Formula & System & Theory & Remark & Activation barrier (from the adsorbed state) [eV] & Transition-state energy (relative to the separated reactants) [eV] \\
\hline
α-cristobalite SiO$_2$(101) with 4.9 single Si-OH groups per nm² & reaction O-MoCl4* + H2O2 → O-MoCl3(OOH)* + HCl (co-reactant's ligand exchange; following O-H* + MoCl5 → O-MoCl4* + HCl; the grafted Mo is bonded to one O of the surface), surface cell area 1.63 nm² & RPBE//r²SCAN+rVV10 & r2SCAN+rVV10 missed its lab check on barriers; a lower path may exist; the saddle may be that of another motion & 0.72 & 0.50 \\